DFT results

transition-state theory on rev-vdW-DF2//r2SCAN+rVV10 predicts that HfCl4 adsorbed on a full inhibitor layer of 1,3-diisopropylimidazol-2-ylidene (bound by IiPr → C9H15N2* + ½ H2; 1.3 per nm²), less one molecule per cell, on bare (110) face of tungsten (1.48 nm² supercell) (remark: not checked against measurements; with estimated vibrations) has a Arrhenius activation energy of molecular desorption (250 °C) of 2.83 eV, a log10 of the rate constant of molecular desorption in s⁻¹ (150 °C) of -15.4, a log10 of the rate constant of molecular desorption in s⁻¹ (250 °C) of -9.0 and a log10 of the rate constant of molecular desorption in s⁻¹ (350 °C) of -4.6. scalar-relativistic Hartree-Fock predicts that the beryllium–arsenic neutral-atom pair in isolation (lowest electronic state found, head-on collision, vs. center-of-mass energy) (remark: not checked against measurements) has a distance of closest approach (at 1000 eV) of 0.3126 Å and a distance of closest approach (at 3000 eV) of 0.1879 Å. RPBE//rev-vdW-DF2 gives the dissociation step *CF3C(O)2CC(CF3)O → *CC(CF3)O + *CF3C(O)O on the (211) facet of Rh an activation barrier from the adsorbed reactant of 0.24 eV. HSE06 on r2SCAN geometries gives 1.5×10²¹ cm⁻³ Ga-doped Si3Ge (P-4m2 host, Ge-site dopant fraction 12.5%) (chemically ordered alloy, periodic neutral impurities, r2SCAN lattice of the undoped host, spin-orbit coupling neglected) (remark: not checked against measurements) an energy of the conduction valley at 0.33 of the way from Γ to Z relative to the band edge (undoped host) of 0.180 eV and a change on doping in the energy of the conduction valley at 0.33 of the way from Γ to Z relative to the band edge of -0.026 eV. r2SCAN+rVV10 predicts that a free-standing (110) slab of polar orthorhombic (Pca21) HfO2 with 8 cation layers (polar c axis, 1 O adsorbed as peroxide per 36 Å² cell on each surface) (remark: not checked against measurements) has a mean bond length in cation layer 7 (counted from the face with the higher vacuum level) of 2.137 Å and a mean bond length in cation layer 8 (counted from the face with the higher vacuum level) of 2.084 Å. r2SCAN on r2SCAN+rVV10 geometries gives a free-standing (111) film of 3 cation layers cut from polar orthorhombic (Pca21) Hf0.5Zr0.5O2 (polar axis c, Hf and Zr in alternate planes, with 1 × (OH⁻ added on the positive face and H⁺ added on the negative face) per 45 Å² cell) (remark: not checked against measurements; sensitive to the arrangement of H) a vacuum level at the polarization's positive face minus that at its negative face of 0.42 eV. LAK on r2SCAN geometries predicts that a Zn atom (bonded to 5 O; to 6 O without the defect; 3.30 Å from the defect) at an O vacancy (charge +2; the missing O was bonded to 1 In and 3 Zn; nearest metals Zn at 2.0 Å, Zn at 2.3 Å, In at 2.4 Å, Zn at 2.6 Å and Zn at 3.3 Å) in a-In–Ga–Zn–O with cation ratio In:Ga:Zn = 1:1:4 (remark: such values missed their lab check; a learned potential made the glass) has a quadrupole coupling C_Q of ⁶⁷Zn of 17.1 MHz. harmonic transition-state theory on RPBE//rev-vdW-DF2 predicts that the reaction N2H4* → NH2NH* + H* on Ir(111) precovered with 1.9 (MeCp) per nm² (1.61 nm² cell) (remark: any barrier to entering the layer is left out) has a log10 of the reaction probability per collision from the gas (300 °C, if the layer doesn't block it) of -8.3.